DFT results

The Mg_{In}-O_{P} associate in cubic InP (F-43m) (charge 0, C3v symmetry, atom: the defect's Mg, with 1 O and 3 P as neighbours) was studied in r²SCAN, where its largest eigenvalue of the on-site force-constant matrix (all other atoms held fixed) equals 5.97 eV/Å², its middle eigenvalue of the on-site force-constant matrix with all other atoms held fixed equals 5.36 eV/Å² and its smallest eigenvalue of the on-site force-constant matrix with all other atoms held fixed equals 5.35 eV/Å².